| crystal | case | theory | remark | result |
|---|---|---|---|---|
| chlorinated monoclinic HfO2 (-111) slab, with terminal Cl at 2.3 per nm² and bridging Cl at 6.9 per nm² | etch step *HfCl3 + HF(g) → *HfCl3-F + H (on 1 O) (HF splitting its H-F bond), 1.31 nm² cell | HSE06-D3(BJ)//r2SCAN+rVV10 | not checked against measurements; includes the strain of a crowded layer | E_a from the adsorbed state 1.15 eV; E_TS relative to the separated reactants 0.82 eV; activation energy of the reverse reaction 0.38 eV |
| clean Si(001)-(2×1) apart from the reaction site | reaction H* + H* → H2(g) (recombinative desorption) at neighbouring atoms of two dimers in one row (Si-H and Si-H), 2.36 nm² cell | HSE06-D3(BJ)//r2SCAN+rVV10 | r2SCAN+rVV10 missed its lab check on barriers; a bare dimer is flat rather than buckled in some state; the reference surface relaxed to a lower form | ΔE‡ 2.23 eV; activation energy of the reverse reaction starting from the adsorbed products 0.13 eV |
| Mo(110) with 8.0 O/nm² on the terrace | etch step *MoO + *O → MoO2(g) (the Mo is an adatom, and takes O from the terrace), 1.12 nm² cell | r2SCAN+rVV10 | not checked against measurements | activation barrier relative to the initial state 0.55 eV; E_a,rev (from the adsorbed products) 0.23 eV |
| hydroxylated (101) surface of α-cristobalite SiO2, 4.9 OH nm⁻², all single silanols | reaction O-H* + O-Hf(NEtMe)3* → (O)2Hf(NEtMe)2* + HNEtMe (later ligand exchange; following O-H* + Hf(NEtMe)4 → O-Hf(NEtMe)3* + HNEtMe; the grafted Hf is bonded to one O and one OH of the surface), 1.63 nm² cell | RPBE//r2SCAN+rVV10 | r2SCAN+rVV10 missed its lab check on barriers | activation energy from an intermediate 0.01 eV; activation energy of the reverse reaction starting from the adsorbed products 0.29 eV; ΔE‡_overall, largest rise from any state to a subsequent one, desorption step included 0.08 eV |
| β-Si3N4(0001) with 6.0 NH2 and 6.0 NH per nm² | reaction N-GaMe2* + NH3 → N-GaMe(NH2)* + CH4 (co-reactant's ligand exchange; following N-H* + GaMe3 → N-GaMe2* + CH4; the grafted Ga is bonded to one N and one NH2 of the surface), 1.50 nm² cell | ωB97M-V//r2SCAN+rVV10 | r2SCAN+rVV10 missed its lab check on barriers | E_a from the adsorbed state 1.74 eV; TS energy vs. separated reactants 1.31 eV; reverse barrier relative to an intermediate state 2.07 eV |
| fluorosilicate glass (SiOF) with 7% F (modelled as Si36F8O68) | reaction Si-F + H2O → Si-OH + HF of one molecule with one Si-F bond, at the bond with the lowest transition state found | PBE0-D3(BJ) on r2SCAN+rVV10 geometries | barely checked against measurements; the glass is a bond-switching model; probably about 0.2 eV too low, to judge by coupled cluster on molecules | activation energy E_a from the lowest-energy pre-reaction state at the bond 0.40 eV |
| (2×1)-reconstructed Ge(100) carrying one Cl on every dimer atom | etch step (*Ge)GeCl3 + *Ge-Cl → *Ge-*Ge + GeCl4(g), where the two that stay were already bonded before the step (GeCl4 leaving, with a neighbour's Cl; once the site has reacted with 2 HCl), 1.28 nm² cell | HSE06-D3(BJ)//r2SCAN+rVV10 with a ωB97M-V cluster correction | r2SCAN+rVV10 missed its lab check on barriers; includes the strain of a crowded layer | kinetic barrier 1.67 eV; E_a,rev (from the adsorbed products) 0.86 eV |
| mixed-dimer (2×4) reconstruction of clean InP(001) | reaction Si2H6(g) → SiH3* + SiH3* (dissociative adsorption; SiH3 goes to the P atom and SiH3 to the In atom) at the two atoms of one dimer (bare In and bare P), 2.77 nm² cell | r2SCAN+rVV10 | this method missed its lab check on barriers | E_a from the adsorbed state 0.96 eV; TS energy vs. separated reactants 0.62 eV; activation energy of the reverse reaction 0.66 eV; max(E_j − E_i) over all states i and later states j of the reaction path 0.96 eV |
| fivefold-coordinated site on ScF3(100) | ligand transfer F* + Si(CH3)4 → CH3* + SiF(CH3)3, which hands CH3 to a top Sc atom (originally bonded to 5 F), 1.62 nm² cell | rev-vdW-DF2//r2SCAN+rVV10 | r2SCAN+rVV10 missed its lab check on barriers | E_a from the adsorbed state 1.89 eV; E_TS relative to the separated reactants 1.20 eV; E_a,rev (from the adsorbed products) 0.87 eV |
| otherwise H-covered Si(001)-2×1 with rebonded SB steps | reaction Br* + H* → HBr(g) (recombinative desorption) at the two atoms of the upper terrace's last dimer (Ge-Br and Ge-H), 4.73 nm² cell | rev-vdW-DF2//r2SCAN+rVV10 | r2SCAN+rVV10 missed its lab check on barriers; a lower path may exist; the saddle may be that of another motion | ΔE‡ 1.74 eV; activation energy of the reverse reaction starting from the adsorbed products 0.03 eV; ΔE‡_overall, largest rise from any state to a subsequent one, desorption step included 2.02 eV |
| AlN(10-10) with adsorbed NH2 (one per top Al) and H (one per top N) | reaction N-H* + N-AlEt2* → (N)2AlEt* + C2H6 (later ligand exchange; following N-H* + AlEt3 → N-AlEt2* + C2H6; the grafted Al is bonded to one N and one NH2 of the surface), 0.93 nm² cell | ωB97M-V//r2SCAN+rVV10 | r2SCAN+rVV10 missed its lab check on barriers; a higher saddle may lie on the way; a lower path may exist | ΔE‡ 1.54 eV; activation energy of the reverse reaction starting from the adsorbed products 1.04 eV |
| bare GaAs (001) slab with a c(4×4)β surface reconstruction | reaction HCl(g) → Cl* + H* (dissociative adsorption) at the two atoms of one dimer (bare As and bare As), the dimer is the middle one of its block, 1.28 nm² cell | rev-vdW-DF2//r2SCAN+rVV10 | r2SCAN+rVV10 missed its lab check on barriers | E_a from the adsorbed state 0.80 eV; TS energy vs. separated reactants 0.62 eV; activation energy of the reverse reaction 0.16 eV; max(E_j − E_i) over all states i and later states j of the reaction path 0.80 eV |
| hydrogen-covered Si(001)-(2×1) surface, apart from the reaction site, with one arsenic atom in the nearest equivalent top-layer site that has no bond to the reaction site | reaction SiH2Cl2(g) → SiH2Cl* + Cl* (dissociative adsorption) at the two atoms of one dimer (bare Si and bare Si), no H on As, 2.36 nm² cell | rev-vdW-DF2//r2SCAN+rVV10 | r2SCAN+rVV10 missed its lab check on barriers | E_a from the adsorbed state 0.09 eV; TS energy vs. separated reactants -0.33 eV; activation energy of the reverse reaction 1.93 eV; max(E_j − E_i) over all states i and later states j of the reaction path 0.09 eV |
| a-GeO2 | reaction Ge-O + H2O → Ge-OH + H-O of one molecule with one Ge-O bond, at one 1.75 Å bond picked as typical, with the attacked Ge bonded to 4 O, and the leaving O to 2 Ge at an angle of 122° to the bond | rev-vdW-DF2 on r2SCAN+rVV10 geometries | barely checked against measurements; a learned potential made the glass; other bonds change too; probably about 0.2 eV too low, to judge by coupled cluster on molecules; includes the molecule's move from another atom, where it may react more easily; the attacked bond doesn't fully break | activation energy E_a from the lowest-energy pre-reaction state at the bond 1.30 eV |
| bare TiSi2 (C54) (001) | reaction Ru(chd)(CO)3 → C9H7O3Ru* + H* (by C-H scission; Ru(chd)(CO)3 = tricarbonyl(1,3-cyclohexadiene)ruthenium), 1.57 nm² cell | optB88-vdW//r2SCAN+rVV10 | r2SCAN+rVV10 missed its lab check on barriers; includes a rearrangement of the surface; the adsorbed molecule has a nearly broken bond; the slab has a lower form | activation barrier relative to the adsorbed state 0.97 eV |
| bare W(110) | reaction C2H5S* → C2H4 + SH* at a full inhibitor layer of diethyl sulfide (bound by Et2S → C2H5S* + C2H5*; 2.7 per nm²), 1.48 nm² cell | RPBE//r2SCAN+rVV10 | r2SCAN+rVV10 missed its lab check on layers' densities and losses; a higher saddle may lie on the way | energy barrier to reaction 1.58 eV |
| native oxide of Co metal (wurtzite CoO(0001) model, 5.7 bridging OH groups per nm²) | reaction Hf(OiPr)4 → Hf(OiPr)3* + OiPr* (Hf(OiPr)4 = tetraisopropoxohafnium), 1.40 nm² cell | r2SCAN+rVV10 | this method missed its lab check on barriers; includes a rearrangement of the surface; the saddle may be that of another motion | activation barrier relative to the adsorbed state 1.17 eV |